PBE0 gives tetragonal CaZnSiGeN4 (I-4) a volume of 11.9 Å³/atom.
PET-OMAD-S (machine-learned potential) predicts that tetragonal ZrTiPt2Pd4 (P4/mmm) has a volume of 15.1 Å³/atom.
PET-MAD-S 1.6 (machine-learned potential) gives NaLiTa2Te4 (C2/m) a volume of 24.1 Å³/atom.
r²SCAN predicts that In6AlGa3P2As8 (C2) has a volume of 25.5 Å³/atom.
r²SCAN predicts that orthorhombic Cu4ScInAl2Se8 (Amm2) has a volume of 22.9 Å³/atom.
PBEsol predicts that MnCo2Pt5 (Fmm2) has a volume of 13.9 Å³/atom.
PBEsol gives tetragonal Sc5SiSe4 (I4/m) a volume of 19.7 Å³/atom.
r²SCAN predicts that RuCo2CuAl4 (I4/mmm) has a volume of 12.2 Å³/atom.
r²SCAN gives monoclinic Ga8N2AsP3Sb2 (C2) a volume of 19.5 Å³/atom.
PET-OMat-S (machine-learned potential) gives monoclinic CsRbH2Br2Cl2 (C2) a volume of 32.8 Å³/atom.
PET-OMat-S (machine-learned potential) gives tetragonal Ta5Mo (P4/mmm) a volume of 17.8 Å³/atom.
LDA predicts that monoclinic Cd2Ge2As3P (C2) has a volume of 23.8 Å³/atom.